First-principles data

We ran r2SCAN+rVV10 on Cs2SnSe4 (C2/m) and found that its NN Se–Se separation is 2.37 angstrom, its shortest Sn–Se distance is 2.46 angstrom and its shortest Cs–Se distance is 3.59 angstrom.

We ran r2SCAN+rVV10 on CuPdS6 (P-1) and found that its NN S–S separation is 1.97 angstrom, its shortest Cu–S distance is 2.31 angstrom and its shortest Pd–S distance is 2.33 angstrom.

When Ni17Ge4Se4 (P4mm) is calculated with r2SCAN+rVV10, the shortest Ni–Se distance is 2.27 angstrom, the shortest Ni–Ge distance is 2.46 angstrom and the NN Ni–Ni separation is 2.47 angstrom.

When K2GeBr2Cl2 (I4/mmm) is calculated with r2SCAN+rVV10, the shortest Ge–Cl distance is 2.56 angstrom, the shortest Ge–Br distance is 2.78 angstrom and the shortest K–Br distance is 3.23 angstrom.

We ran r2SCAN+rVV10 on Sr3In2P4 (C2/c) and found that its shortest In–P distance is 2.54 angstrom and its shortest Sr–P distance is 2.97 angstrom.

When NbMnIr2 (P4/mmm) is calculated with DFT-r2SCAN, the shortest Mn–Ir distance is 2.72 angstrom and the shortest Nb–Ir distance is 2.72 angstrom.

When LaPtSn2 (Cmcm) is calculated with DFT-r2SCAN, the shortest Pt–Sn distance is 2.67 angstrom, the shortest La–Sn distance is 3.27 angstrom and the shortest La–Pt distance is 3.45 angstrom.

We ran DFT-r2SCAN on Mn4Pd3Au8 (P4/mmm) and found that its NN Au–Au separation is 2.77 angstrom and its shortest Mn–Pd distance is 2.79 angstrom.

When Ti2VIr5 (Pbam) is calculated with DFT-r2SCAN, the shortest V–Ir distance is 2.55 angstrom and the shortest Ti–Ir distance is 2.64 angstrom.

When BaH2At (Fmmm) is calculated with r2SCAN+rVV10, the NN H–H separation is 0.75 angstrom, the shortest Ba–H distance is 2.68 angstrom and the shortest H–At distance is 3.58 angstrom.

We ran r2SCAN+rVV10 on Cd(C2H6OS)2(SCN)2 (P-1) and found that its shortest H–C distance is 1.09 angstrom, its shortest N–C distance is 1.17 angstrom, its shortest O–S distance is 1.53 angstrom, its shortest C–S distance is 1.63 angstrom and its shortest N–Cd distance is 2.27 angstrom.

We ran DFT-r2SCAN on Li2B12H12 (P21/c) and found that its shortest B–H distance is 1.19 angstrom and its shortest Li–H distance is 2.01 angstrom.

When Li2PbNpO6 (R3) is calculated with DFT-r2SCAN, the shortest Li–O distance is 1.97 angstrom, the shortest Np–O distance is 2.06 angstrom and the shortest Pb–O distance is 2.15 angstrom.

We ran r2SCAN+rVV10 on C2H8Br2N2Zn (Ima2) and found that its shortest N–H distance is 1.02 angstrom, its shortest H–C distance is 1.09 angstrom, its shortest N–Zn distance is 2.04 angstrom and its shortest Zn–Br distance is 2.38 angstrom.

We ran r2SCAN+rVV10 on CsCuPaTe3 (Cmcm) and found that its shortest Cu–Te distance is 2.63 angstrom, its shortest Pa–Te distance is 3.04 angstrom and its shortest Cs–Te distance is 3.77 angstrom.

We ran DFT-r2SCAN on Sc2InN (R-3m) and found that its shortest Sc–N distance is 2.24 angstrom and its shortest Sc–In distance is 3.13 angstrom.